First-principles data

Within DFT (r2SCAN), the (110) surface of W4Pt5Cu (P4/mmm) (7.7 Å film) is found to have a surface energy of 2.7 J/m2.
The (0001) surface of Ta2W3 (R-3m) (13.9 Å film) was studied in DFT (r2SCAN), where its mean distance to the nearest neighbour equals 2.683 Å, its distance between the film's outermost nuclei equals 12.52 Å and its shortest distance between two atoms equals 2.530 Å.
The (1 0 1) facet of RhPt₄Al₅ (P4/m) (5.6 Å slab) was studied in r2SCAN+SOC, where its calculated band gap equals 0.0 eV.
Ni₆Ga₈Al (R3̄) was studied in DFT-LDA, where its density of states within about 0.4 eV of the Fermi level equals 0.282 states/eV per atom.
Within DFT (r2SCAN), a neutral vacancy on the Ca sublattice (V_Ca) (site 1 of 2) in Ca₃Pt₄Ga₄ (I4̄2m) (33-atom cell, chemical potentials of the pure elements) is found to have a formation energy of 2.7 eV.
Within MACE-MPA-0 (machine-learned potential), a neutral vacancy on the Mg sublattice (V_Mg) (site 1 of 2) in Mg₂La (P6₃/mmc) (lanthanum-rich, 36 atoms/cell) is found to have a formation energy of 1.3 eV.
Ag₄Zn₄AlGa₃Te₁₂ (P1) was studied in PET-OMat-S (machine-learned potential), where its bulk modulus equals 41 GPa.
Within PET-OMat-S (machine-learned potential), the (110) surface of LaY4Au5 (P4/mmm) (5.0 Å film) is found to have a surface energy of 0.8 J/m2.
Within DSH, a Te-on-Ag substitution (Te_Ag) in AgC₂N₃ (Pnma) (substitution level 1/8) (remark: doubtful: the run may have ended in a false, metastable or unconverged electronic or spin state) is found to have a calculated widest gap near the Fermi level of 3.426 eV, a calculated gap between filled and empty levels of 0.000 eV and a largest spin moment on one atom of 0.510 μB.
The (10-10) surface of Ca2Ag (P-62m) (21.2 Å film) was studied in r2SCAN+SOC, where its work function equals 2.7 eV.
Within hybrid DFT (HSE06), the (0 1 0) facet of MgCu₂SiSe₃Te (Cm) (12.2 Å slab) is found to have a surface energy of 0.5 J/m2.
The (112̄0) facet of Pd₂InGa (P6₃/mmc) (8.3 Å slab) was studied in r2SCAN+SOC, where its work function equals 4.5 eV.
Within r2SCAN+rVV10+SOC, a neutral Zn vacancy (next to 6 Hf, 3 In and 2 Zn) in Hf2Zn3In (Fmmm) (36-atom cell, from the pure elements) (remark: doubtful: it includes the strain energy of another functional's geometry) is found to have a formation energy of 2.1 eV.
Within HSEsol+SOC, a film, in (101̄0) orientation, of Hf₂AlB₆ (approximately 9 Å in thickness, {11-20}-oriented in the parent hexagonal frame, zirconium in place of the outermost hafnium) is found to have a work function of 4.1 eV.
Within DFT (PBEsol), the (001) surface of Nb4InTe4Se4 (F-43m) (16.5 Å film) is found to have a surface energy of 0.3 J/m2.
Within DFT (r2SCAN), Sb substituting for Se in Be3ZnS3Se (R3m) (1 in 4) (remark: doubtful: the moment doesn't fit the electron count, so bands are partly filled on this k-mesh) is found to have a net spin moment of the cell of 0.555 μB and a largest spin moment on one atom of 0.152 μB.